[GGA-PBEsol] Y2C (diyttrium carbide), (11-20) film, about 7 Å thick, with Sc for the outermost Y: ⟨dNN⟩ = 2.195 Å, thickness between the outermost atoms = 4.908 Å, nearest-neighbour separation between a substitutional atom and the host film = 2.148 Å
[GGA-PBE] Pb2TeS(110) surface (space group P4/mmm), 9.5 Å film: ⟨dNN⟩ = 3.002 Å, film thickness measured between the outermost atomic centers = 6.562 Å, smallest interatomic separation = 2.819 Å
[GGA-PBE] indium gallium antimonide (InGa4Sb5) (space group R3m), (11-20) face, 6.7 Å film: ⟨dNN⟩ = 2.705 Å, film thickness measured between the outermost atomic centers = 5.300 Å, smallest interatomic separation = 2.670 Å
[GGA-PBEsol] Fe4Co intermetallic (space group I4/mmm), (001) face, 7.0 Å film: ⟨dNN⟩ = 2.418 Å, film thickness measured between the outermost atomic centers = 5.574 Å, smallest interatomic separation = 2.415 Å
[GGA-PBE] magnesium zinc oxide (MgZn2O3) (space group Imm2), (010) face, 19.6 Å film: ⟨dNN⟩ = 1.967 Å, film thickness measured between the outermost atomic centers = 17.85 Å, smallest interatomic separation = 1.870 Å
[GGA-PBEsol] pyrite-type SnO2 (space group Pa-3), (001) surface, 10.2 Å film: ⟨dNN⟩ = 2.033 Å, film thickness measured between the outermost atomic centers = 9.397 Å, smallest interatomic separation = 1.973 Å
[GGA-PBEsol] RuNiAl2 intermetallic (space group P4/mmm), (110) face, 4.2 Å film: ⟨dNN⟩ = 2.471 Å, film thickness measured between the outermost atomic centers = 2.146 Å, smallest interatomic separation = 2.448 Å
[GGA-PBE] cadmium tin antimonide (CdSnSb2) (space group R3m), (11-20) face, 9.4 Å film: ⟨dNN⟩ = 2.817 Å, film thickness measured between the outermost atomic centers = 8.143 Å, smallest interatomic separation = 2.762 Å
[GGA-PBEsol] Au3Cu, (111) film, about 9 Å thick, with Hg for the outermost Au: ⟨dNN⟩ = 2.724 Å, thickness between the outermost atoms = 7.678 Å, nearest-neighbour separation between a substitutional atom and the host film = 2.855 Å
[GGA-PBEsol] Ir4Pt intermetallic (space group I4/m), (110) face, 12.9 Å film: ⟨dNN⟩ = 2.641 Å, film thickness measured between the outermost atomic centers = 11.70 Å, smallest interatomic separation = 2.588 Å
[GGA-PBE] CrB-type vanadium monoboride(001) surface, 8.9 Å film: ⟨dNN⟩ = 1.973 Å, film thickness measured between the outermost atomic centers = 7.304 Å, smallest interatomic separation = 1.739 Å
[r²SCAN] Pb5S3Se2 (space group R-3m), (11-20) surface, 4.2 Å film: ⟨dNN⟩ = 2.749 Å, film thickness measured between the outermost atomic centers = 2.093 Å, smallest interatomic separation = 2.713 Å